First-principles data

adsorbed ZrI$_4$ on bare Cu(111), undissociated, 1.14 molecules/nm² by rev-vdW-DF2 -> shortest Zr(adsorbate)-Cu(surface) bond length 2.43 Å